gas-phase ligand transfer Mo(allyl)Cp(CO)2 + TiCl4 → MoCpCl(CO)2 + Ti(CH2CHCH2)Cl3 by ωB97X-D3(BJ) → entropy of the singlet transition state for step 1 of 2 relative to the separated reactants at 298 K and 1 bar -189.1 J/(mol K), zero-point correction to the barrier measured from the separated reactants for step 1 of 2 on the singlet pathway 1.4 kJ mol⁻¹
gaseous RhHF2, name: difluorohydridorhodium by binary-encounter-Bethe (BEB) theory on G0W0 levels//ωB97X-D3(BJ) (remark: not checked against measurements) → total ionization cross section at an incident electron energy of 12 eV 0.0546 Å², total ionization cross section at an incident electron energy of 15 eV 0.544 Å², total ionization cross section at an incident electron energy of 20 eV 2.16 Å², total ionization cross section at an incident electron energy of 30 eV 4.63 Å², total ionization cross section at an incident electron energy of 50 eV 6.96 Å², total ionization cross section at an incident electron energy of 70 eV 7.82 Å²